{"compound": "tetragonal BaTiO3", "space_group": "P4mm", "system": "Cl on O's site, on the 1b site with 2 Ti neighbours at a mean 2.05 Å", "method": "r2SCAN with HSE06 band edges + a hydrogenic model with r2SCAN's band mass", "remark": "the perfect host is probably unstable at 0 K; the host's gap is unsure; this method missed its lab check", "(+/0) level relative to the valence band maximum [eV]": 3.31, "(+/0) level's depth below the conduction band minimum [eV]": 0.00}
{"compound": "GeSi₃", "space_group": "P4̄m2", "system": "cadmium-for-germanium substitution, an ordered alloy", "method": "DD-RSH-CAM", "remark": "a charge may not be stable; may be too deep; this method missed its lab check", "(−/2−) level relative to the valence band maximum [eV]": 0.73, "(−/2−) level's depth below the conduction band minimum [eV]": 0.16}
{"compound": "Cl-for-P substitution in suspended monolayer black phosphorus", "method": "HSE06", "remark": "such values missed their lab check", "(0/−) level relative to the valence band maximum [eV]": 1.82, "(0/−) level's depth below the conduction band minimum [eV]": -0.23, "absolute (0/-1) transition level (vacuum level = 0) [eV]": -3.64}
{"compound": "zircon-type HfSiO₄", "system": "arsenic-for-oxygen substitution", "method": "r2SCAN with HSE06 band edges", "remark": "the host's gap may be too narrow; this method missed its lab check", "(+/0) level relative to the valence band maximum [eV]": 3.20, "(+/0) level's depth below the conduction band minimum [eV]": 4.04, "(0/−) level relative to the valence band maximum [eV]": 4.31, "(0/−) level's depth below the conduction band minimum [eV]": 2.94}
{"compound": "YAG (Y₃Al₅O₁₂)", "system": "titanium-for-yttrium substitution", "method": "HSE06", "remark": "less sure for a partly filled d or f shell; the host's gap may be too narrow; this method missed its lab check", "(+/0) level relative to the valence band maximum [eV]": 2.96, "(+/0) level's depth below the conduction band minimum [eV]": 3.34, "(0/−) level relative to the valence band maximum [eV]": 4.95, "(0/−) level's depth below the conduction band minimum [eV]": 1.35}
{"compound": "β-Si₃N₄", "system": "silver in an interstitial position, net spin 0 μB at charge -1 and 1 μB at charge -2", "method": "DD-r2SCAN", "remark": "one charge is never the lowest (negative U)", "(−/2−) level relative to the valence band maximum [eV]": 6.01, "(−/2−) level's depth below the conduction band minimum [eV]": 0.94}
{"compound": "Si-I", "system": "substitutional selenium atom, in its lowest form at each charge", "measured": "Si (Fd-3m): defect level below the conduction band = 593.3 meV (for Se, double donor, +/2+, isolated, ground state 1s(A1))", "method": "HSE06", "(2+/+) level relative to the valence band maximum [eV]": 0.52, "d(ET − EV)/dp, +2/+1 level [meV/GPa]": -2, "pressure dependence of the (+2/+1) level depth below EC, d(EC − ET)/dP [meV/GPa]": -15}
{"compound": "Aurivillius-phase SrBi2Ta2O9", "space_group": "Cmc21", "system": "Sb on Sr's site", "method": "G0W0 from r2SCAN + r2SCAN relaxation energies", "remark": "the host's gap is unsure; not converged with the cell's size; not checked against measurements", "(3+/+) level relative to the valence band maximum [eV]": 1.32}
{"compound": "ZnTe", "space_group": "F-43m", "system": "Ru on Zn's site", "method": "G0W0 from r2SCAN + r2SCAN+rVV10 relaxation energies", "remark": "spin-orbit coupling matters here, and is left out; less sure for a partly filled d or f shell; a charge may not be stable; not converged with the cell's size; not checked against measurements", "(2+/+) level relative to the valence band maximum [eV]": 0.38}
{"compound": "corundum (Al₂O₃)", "system": "defect pair of a chlorine-for-oxygen substitution and an oxygen monovacancy, in its lowest form at each charge", "method": "DD-r2SCAN", "remark": "the pair may not be bound; its two charges lie on unlike sites or axes; not checked against measurements", "(2+/+) level relative to the valence band maximum [eV]": 4.73, "d(ET − EV)/dp, +2/+1 level [meV/GPa]": -18, "pressure dependence of the (+2/+1) level depth below EC, d(EC − ET)/dP [meV/GPa]": 69}
{"compound": "Au_Pt in free-standing monolayer 1T-PtSe₂", "method": "HSE06", "remark": "such values missed their lab check", "(+/0) level relative to the valence band maximum [eV]": 0.52, "(+/0) level's depth below the conduction band minimum [eV]": 1.46, "absolute (+1/0) transition level (vacuum level = 0) [eV]": -5.61, "(0/−) level relative to the valence band maximum [eV]": 1.34, "(0/−) level's depth below the conduction band minimum [eV]": 0.63, "absolute (0/-1) transition level (vacuum level = 0) [eV]": -4.79}
{"compound": "Co substitutional at the W site of freestanding single-layer 2H-WS₂", "method": "r2SCAN+rVV10 + SOC", "remark": "such values missed their lab check", "(−/2−) level relative to the valence band maximum [eV]": 2.06, "(−/2−) level's depth below the conduction band minimum [eV]": -0.35, "absolute (-1/-2) transition level (vacuum level = 0) [eV]": -3.66}
{"compound": "4H-SiC", "space_group": "P63mc", "system": "Sr on Si's site, on the 2a site with 4 C neighbours at a mean 1.88 Å", "method": "r2SCAN with HSE06 band edges", "remark": "the host's gap may be too narrow", "(−/2−) level relative to the valence band maximum [eV]": 1.95, "(−/2−) level's depth below the conduction band minimum [eV]": 1.19}
{"compound": "GaAl₇N₈", "space_group": "Cm", "system": "lanthanum-for-aluminum substitution, an ordered alloy, on the 2a site with 4 N neighbours at a mean 1.90 Å", "method": "r2SCAN with HSE06 band edges + a polaron self-interaction correction", "remark": "less sure for a partly filled d or f shell; the host's gap may be too narrow", "(+/0) level relative to the valence band maximum [eV]": 0.90, "(+/0) level's depth below the conduction band minimum [eV]": 4.33}
{"compound": "diamond-cubic Ge", "system": "manganese in an interstitial position, in its lowest form at each charge", "method": "r2SCAN", "(2+/+) level relative to the valence band maximum [eV]": 0.19, "d(ET − EV)/dp, +2/+1 level [meV/GPa]": -21, "pressure dependence of the (+2/+1) level depth below EC, d(EC − ET)/dP [meV/GPa]": 68}
{"compound": "beta-Ga2O3", "space_group": "C2/m", "system": "interstitial Mn", "method": "DD-RSH-CAM", "remark": "a lower state may be missing; less sure for a partly filled d or f shell; the host's gap may be too wide; this method missed its lab check", "(2+/+) level relative to the valence band maximum [eV]": 5.64, "(2+/+) level's depth below the conduction band minimum [eV]": 0.11}